Simulation summary

ruthenium platinum nickel silicide (RuPtNi₂Si₄) (#6) | r2SCAN meta-GGA | mass density: 8.287 g/cm³ | ⟨d_NN⟩: 2.337 angstrom | lattice parameter a: 5.472 angstrom | b lattice parameter: 3.186 angstrom | c lattice constant: 6.044 angstrom | angle β between the conventional lattice vectors a and c: 90.06 °
cinnabar-type HgSe (P3221) | PBE+D3(BJ) | mass density: 8.959 g/cm³ | ⟨d_NN⟩: 2.552 angstrom | lattice parameter a: 4.286 angstrom | c lattice constant: 9.770 angstrom | mean Se-site bond distance (CN = 2): 2.552 angstrom [measured: HgSe (cubic, F-43m): density 8.21 g/cm³ (298 K)]
delta-TiH2 (Fm-3m), -2.25% biaxial strain in the (110) plane | DFT (PBE) | mass density: 3.869 g/cm³ | ⟨d_NN⟩: 1.892 angstrom | shortest Ti nearest-neighbour distance: 1.892 angstrom | largest Ti–ligand distance in the first coordination shell: 1.929 angstrom | relative change in the (110) interplanar spacing: 3.614 % [measured: unstrained TiH2 (fcc, Fm-3m): density 3.75 g/cm³]
barium aluminum tin oxide (BaAl₂SnO₆) (#121) | DFT (PBEsol) | mass density: 6.149 g/cm³ | ⟨d_NN⟩: 2.023 angstrom | lattice parameter a: 5.399 angstrom | c lattice constant: 7.522 angstrom | mean Sn-site bond distance (CN = 4): 2.109 angstrom
lead aluminum titanium oxide (PbAl₂TiO₆) (#123) | DFT (PBEsol) | mass density: 6.762 g/cm³ | ⟨d_NN⟩: 1.967 angstrom | lattice parameter a: 3.670 angstrom | c lattice constant: 7.384 angstrom | mean Pb-site bond distance (CN = 12): 2.739 angstrom
PdFe₂Pt₄Ni₅ intermetallic (#25) | DFT-LDA | mass density: 14.58 g/cm³ | ⟨d_NN⟩: 2.528 angstrom | lattice parameter a: 3.587 angstrom | b lattice parameter: 3.699 angstrom | c lattice constant: 11.09 angstrom | mean Pd-site bond distance (CN = 12): 2.615 angstrom
copper tin oxide (CuSnO₂) (#99) | PBE+D3(BJ) | mass density: 5.909 g/cm³ | ⟨d_NN⟩: 2.036 angstrom | lattice parameter a: 3.862 angstrom | c lattice constant: 4.037 angstrom | mean Cu-site bond distance (CN = 4): 1.964 angstrom
Sc₃Ru₂ intermetallic (#176) | r2SCAN meta-GGA | mass density: 5.682 g/cm³ | ⟨d_NN⟩: 2.630 angstrom | lattice parameter a: 7.028 angstrom | c lattice constant: 4.605 angstrom | mean Sc-site bond distance (CN = 13): 3.141 angstrom
PdAu₂In₃ intermetallic (#156) | DFT (PBEsol) | mass density: 11.15 g/cm³ | ⟨d_NN⟩: 2.741 angstrom | lattice parameter a: 3.525 angstrom | c lattice constant: 11.69 angstrom | mean Pd-site bond distance (CN = 6): 2.688 angstrom
Pb2ZrSnO6 (Pmm2) | DFT (PBEsol) | mass density: 8.494 g/cm³ | ⟨d_NN⟩: 2.129 angstrom | lattice parameter a: 4.109 angstrom | b lattice parameter: 8.174 angstrom | c lattice constant: 4.193 angstrom | mean Zr-site bond distance (CN = 5): 2.060 angstrom
InBNP (#187) | rev-vdW-DF2 | mass density: 4.083 g/cm³ | ⟨d_NN⟩: 2.364 angstrom | lattice parameter a: 4.138 angstrom | c lattice constant: 4.680 angstrom | mean In-site bond distance (CN = 3): 2.356 angstrom
YInSi₂O₇ (#5) | DFT (PBE) | mass density: 4.372 g/cm³ | ⟨d_NN⟩: 1.747 angstrom | lattice parameter a: 6.820 angstrom | b lattice parameter: 8.885 angstrom | c lattice constant: 4.763 angstrom | angle β between the conventional lattice vectors a and c: 101.8 °